DFT results

We ran rev-vdW-DF2 on the F_S substitution with a neighbouring V_S on the far side of free-standing 1L 2H-WS2 and found that its most stable charge state for EF at midgap is 0.00 e.
We ran r²SCAN+rVV10 on substitutional Zr on the B site (Zr_B) in freestanding monolayer h-BN and found that its most stable charge state for EF at midgap is 0.00 e.
When a vacancy of In beside an adatom of H in free-standing monolayer InSe is calculated with dielectric-dependent range-separated hybrid r²SCAN, the most stable charge state for EF at midgap is 0.00 e, the maximum stable charge state is 2 e and the minimum stable defect charge q_min is -2 e.
When Ca adatom on free-standing monolayer 2H-WSe2 is calculated with rev-vdW-DF2, the most stable charge state for EF at midgap is 1 e.